DFT results

Pt on Ir(111) at 150 °C / RPBE adsorption energies and vibrations in a desorption rate by detailed balance / desorption temperature 276 K
Pt/Ni/Ru(0001), 200 °C / RPBE adsorption energies and vibrations in a desorption rate by detailed balance / desorption temperature 207 K
Pt<sub>3</sub>Sn overlayer on Pt(111) (−0.7% strain, 100 °C) / RPBE adsorption energies and vibrations in a desorption rate by detailed balance / desorption temperature 287 K
Rh<sub>3</sub>Cu overlayer on Ir(111) (+1.5% strain, 180 °C) / RPBE adsorption energies and vibrations in a desorption rate by detailed balance / desorption temperature 509 K